Computed values

formula & space group & system & theory & vacuum work function [eV] \\
\hline
La4Sn5Si2 & P2/m & (10-1) surface & r2SCAN & 3.99 \\
Al$_2$Ta$_3$Si$_4$(0 0 1) slab & C2, monoclinic & - & r2SCAN & 4.09 \\
CoFeSi(0 1 3) slab & Pnma, orthorhombic & - & r2SCAN & 4.80 \\
HfGeAs & P4/nmm & (001) surface & r2SCAN & 5.13 \\
Pt3Sb2 & Ibam & (010) surface & r2SCAN & 4.62 \\
Al$_3$PtZr$_2$(02$\bar{2}$1) slab & R$\bar{3}$m, rhombohedral & - & r2SCAN & 3.98 \\
Ni$_5$Sc(11$\bar{2}$0) slab & P6/mmm, hexagonal & - & r2SCAN & 4.37 \\
Sc$_4$CN(1 0 0) slab & P2/m, monoclinic & - & r2SCAN & 3.76 \\
Al$_2$BaSi$_2$(10$\bar{1}$1) slab & P$\bar{3}$m1, trigonal & - & r2SCAN & 3.28 \\
MAX-phase AlHf$_2$C(10$\bar{1}$0) slab & - & - & r2SCAN & 3.86 \\
LaCuSb2 & P4/nmm & (111) surface & r2SCAN & 3.76 \\
NiZr$_2$As(1 0 0) slab & P2$_1$/m, monoclinic & without spin polarization & r2SCAN & 4.07 \\